Simulation summary

* CuAu-type NiPt, (110) face, thickness t = 7.6 Å: WC net moment 0.51 μB per atom
* B27 iron monoboride: DFT (PBE) net moment 0.60 μB per atom [observed: saturation moment per atom = 0.56 μB (extrapolated to 0 K)]
* cubic chromium nitride, (110) face, thickness t = 4.3 Å: DFT (PBEsol) (remark: not the ground state; doubtful) net moment 1.03 μB per atom
* FeCo2 (P-6m2): DFT (PBEsol) net moment 1.46 μB per atom
* tetragonal FeTe (P4/nmm), sheet, 1 layer: DFT (PBE) net moment 0.96 μB per atom
* Fe₂Co₃ (C2/m), (001) face, thickness t = 7.9 Å: DFT (PBEsol) net moment 2.04 μB per atom
* LaFe₂P₂, thin film exposing the (101) face, film thickness ~7 Å, plane indexed on the ordered lattice, Bi replacing the outermost P atoms: DFT (PBEsol) net moment 0.70 μB per atom
* cobalt (Co), thin film exposing the (0001) face, slab thickness of about 14 Å: DFT (PBE) net moment 1.67 μB per atom